{"formula": "Ca2NH", "sg": "R-3m, rhombohedral", "case": "ion: H, by: vacancy, directions: 1", "xc": "r²SCAN (on a learned potential's structures, which DFT didn't relax again where its forces were small, with any size correction from that potential's own relaxations)", "migration barrier for H by vacancies along the easiest path [eV]": 0.67}